DFT results

Q: What does r2SCAN+rVV10 give for the (111) surface of RaPrCuS3 (Pnma)?
A: The surface energy σ is 0.8 J m-2.

Q: What does HSEsol give for ZnAl3As3Se (Pmn21)?
A: The ε(0) is 10.

Q: What does AFQMC on the volume (with the RPA's size correction) give for Ba2SbI (R-3m)?
A: The volume from auxiliary-field quantum Monte Carlo is 44.90 Å³ per atom, the relative AFQMC correction to the equilibrium volume is -0.6 % and the B_AFQMC is 25 GPa.

Q: What does r2SCANh give for Zn10Si9P16Te4 (I-4)?
A: The calculated band gap is 1.9 eV.

Q: What does r2SCAN give for Nb2CN (P63/mmc)?
A: The V/N is 11 Å³ per atom.

Q: What does PBEsol give for Ca2Mo2C3 (C2/m)?
A: The magnetization M is 0.0 μB/atom.

Task: estimate the r2SCAN+U result for Li5Cu3Ti4O12 (C2/m).
Answer: shear modulus of elasticity 55 GPa and modulus of elasticity in tension 143 GPa

Q: What does HSE06 give for Ba2LuTaS6 (P21/c)?
A: The calculated band gap is 1.8 eV.

Task: estimate the r2SCAN+rVV10 result for CaPbSe2 (R-3m).
Answer: V/N 28 Å³ per atom

Task: estimate the r2SCAN+rVV10 result for Hg2ZrTe2 (R3m).
Answer: D_calc 8.51 g/cm3, decomposition energy (negative if stable) 40 meV atom⁻¹, atomisation energy per atom 3.09 eV/atom and N(E_F) 0.37 per eV per atom

Q: What does r2SCAN give for Ti3SnC2 MAX phase (P63/mmc)?
A: The magnetization M is 0.0 μB/atom.

Q: What does r2SCAN give for LiNi2As (Fm-3m)?
A: The ΔH_f is -0.3 eV/atom.